Simulation summary

When thermal ALD of NbSi2 on Si-terminated NbSi2(10-12) from NbCl5, then SiCl4, then H2 (doses: 10 Pa for 2 s then 100 Pa for 10 s then 100 Pa for 10 s, with 5 s purges) is calculated with a mean-field microkinetic model on optB88-vdW//rev-vdW-DF2 (worse than guessing on published processes) (remark: this model missed its lab check; some by-products' volatility is assumed; saturation is unsure, as dense layers rebuild the surface; no growth of NbSi2; that may be false, as this functional puts deposition too far uphill; not yet steady; the outcome rests on a by-product's vapour pressure, which is very unsure), the net Nb deposition per ALD cycle at 100 °C is 0.00 atoms/nm² and the net Si deposition per ALD cycle at 100 °C is -0.022 atoms/nm².